crystal; space group; case; theory; remark; result
amorphous In-Ga-Zn oxide (In:Ga:Zn = 3:2:1); -; "O atom (neighbours Ga at 1.90 Å (which has 4 O), In at 2.28 Å (5 O), In at 2.34 Å (6 O), In at 2.35 Å (5 O); 2.48 Å from the defect) at an O vacancy (charge 0; the missing O was bonded to 4 In; nearest metals In at 1.7 Å, In at 2.1 Å, In at 2.1 Å, In at 2.3 Å and Ga at 3.3 Å), 1 eV broadening, energy scale calibrated to ZnO's measured peak"; r2SCAN with a full core hole; "not checked against measurements; a learned potential made the glass"; "σ_peak (O K-edge absorption, 1st of 3 peaks) 0.87 Mb; cross section at the 2nd of 3 maxima in the O K-edge NEXAFS 1.14 Mb; peak absorption cross section σ_peak at the oxygen K edge (3rd peak out of 3) 0.34 Mb"
GaN; -; La-on-Ga substitution, charge +1, 1 unpaired electron, no free-carrier scattering, 1e20 defects/cm³; HSE06 (partly with r2SCAN force constants) + T-matrix and Boltzmann transport; "the same calculation in r2SCAN missed its lab check on dopants that give free carriers; the defect's scattering is probably a little low; leaves out scattering by the defect's spin or reorientation; rough, as its electronic state depends on the k-points"; "in-plane (⊥ c) lattice thermal conductivity at room temperature 74.9 W m-1 K-1; lattice thermal conductivity along the c axis at room temperature 72.7 W m-1 K-1"
AlN(0001), with three F for every four top Al atoms; -; "C atom (bonded to O and 2 C; one of 2 alike) of intact adsorbed acetylacetone (enol), coverage 1.00 per nm²"; HSE06 ΔSCF on r2SCAN+rVV10 geometries; "its lab check passed, but had no case like this; the slab has an unscreened polarization field; the slab's own field lowers the top's lines by roughly 0.55 eV against the substrate's; a bond of the surface opens; less sure, as electrons probably drifted into a level that the hole pulls down"; EB(C 1s) (adsorbate-free surface E_vac = 0, calibrated to one experimental line) 294.01 eV
amorphous InGaZnO4 surface model (OH coverage = 6.9 nm⁻²); -; band of the Ga-O stretch of OH bonded to Ga and Mo (one mode per cell) at the reacting site before the step O-H* + O-MoO2Cl* → (O)2MoO2* + HCl (earlier: MoO2Cl2 binds at O-H and loses Cl as HCl), 1.2 nm² cell; rev-vdW-DF2; one small patch, and a learned potential made the glass; mean bond length ⟨r⟩ of the stretching bonds 1.868 Å
LaCl3(10-10); -; reaction LaBr* + Cl* + HBr(g) → LaBr2* + HCl(g) at a top La atom (originally bonded to 8 Cl), 1.96 nm² cell; r2SCAN+rVV10; not checked against measurements; reaction energy of the ligand uptake step -0.09 eV
bixbyite In2O3; Ia-3; N on O's site next to W on In's site, in its lowest form at each charge; DD-r2SCAN; not checked against measurements; "V_rel (q = +2, EF = VBM) -1.5 Å3; relaxation volume for q = +2, EF at the CBM 9.9 Å3; minimum dE_f/dε over defect orientations for biaxial tensile strain in the (001) plane, q = +2, EF at the VBM 2 meV/%; upper bound over defect orientations of the formation energy change per unit tensile biaxial strain in the (001) plane, charge +2, Fermi level at VBM 26 meV/%; dE_f/dε for uniaxial stress ∥ [110] (ε > 0 in tension, q = +2, EF = E_VBM, min. over orientations) -17 meV/%; formation energy change per unit tensile strain under [110] uniaxial stress, highest value over orientations, q = +2, EF at the valence band maximum 18 meV/%"
gaseous GeCl2(thf); -; name: dichloro(tetrahydrofuran)germanium; binary-encounter-Bethe (BEB) theory on G0W0 levels//ωB97X-D3(BJ); not checked against measurements; "ionization rate constant Kiz for Maxwellian electrons at Te = 2 eV 6.2e-16 m³/s; ionization rate constant Kiz for Maxwellian electrons at Te = 3 eV 5.1e-15 m³/s; ionization rate constant Kiz for Maxwellian electrons at Te = 5 eV 3.3e-14 m³/s; ionization rate constant Kiz for Maxwellian electrons at Te = 10 eV 1.7e-13 m³/s"
free film of α (corundum, R-3c) Ga2O3; -; with water at a chemical potential of -1.0 eV from a free molecule's energy at 0 K, from bulk and surface energies alone; LDA on r2SCAN+rVV10 geometries; "the same calculation in r2SCAN+rVV10 missed its lab check; probably wrong, as the bulk phases come out in the wrong order"; thickness above which it is more stable than the β (C2/m) phase (at that phase's density) 11 nm